rhombohedral CaZrO₃ (calcium zirconium trioxide) [#148]; a fit to the RPA's screening (on r2SCAN's bands); screening wavenumber 1.42 Å⁻¹
AlP(100) grown on BaNb₂O₆(021); r2SCAN+rVV10; ideal work of separation 1.05 J/m2; shortest interatomic distance across the interface 1.77 Å; interfacial dipole energy 2.50 eV
LaTaO₄(001) deposited on KCl(110); r2SCAN+rVV10 with HSE06 band edges; valence-band edge of LaTaO₄ above that of KCl 0.534 eV; conduction-band edge of LaTaO₄ above that of KCl -1.06 eV
LiBr(100) deposited on InGa₃N₄(010) [wurtzite (11-20)]; r2SCAN+rVV10 with HSE06 band edges; valence-band edge of LiBr above that of InGa₃N₄ -1.41 eV; conduction-band edge of LiBr above that of InGa₃N₄ 2.53 eV
Sc₂C(0001)/BaTiSi₃O₉(0001) stack; r2SCAN+rVV10 with HSE06 band edges (remark: this method failed a lab check: a barrier's change between two metals on one substrate); n-type SBH 0.567 eV; p-type SBH 4.50 eV
BeO(101̄0) grown on MgB₄(001); r2SCAN+rVV10; ideal work of separation 1.45 J/m2; shortest interatomic distance across the interface 2.07 Å; interfacial dipole energy -0.264 eV
Bi2GeO5 [Cmc21]; an estimate of the branch point (r2SCAN); branch-point energy relative to the valence band maximum 1.91 eV
vertical In2Se3-tet/GaS heterostructure of monolayers; HSE06 with r2SCAN's spin-orbit shift; calculated band gap of GaS 3.30 eV; calculated band gap of In₂Se₃-tet 1.50 eV